formula	space group	functional	elastic Debye temperature θD [K]
orthorhombic Al₂AuY	Cmcm	DFT (PBEsol)	357.8
rhombohedral CdGaInO₆Si	R3	DFT (PBEsol)	494.8